Task: estimate the r²SCAN result for ZnSc2GeO6 (R3).
Answer: phonon frequency ω of the mode with the highest Raman intensity 533 cm^-1, percent area of the most intense Raman band 12, scattering efficiency of the most intense Raman band 39 ×10⁻⁹ per cm per sr, Raman efficiency (total) 330 ×10⁻⁹ per cm per sr and isotropic average of the electronic dielectric tensor 4.28

Task: estimate the r²SCAN result for double perovskite Sr2LuRuO6 (at T = 300 K).
Answer: cutoff frequency for 50% of the phonon heat transport 61 cm^-1 and cutoff frequency for 90% of the phonon heat transport 167 cm^-1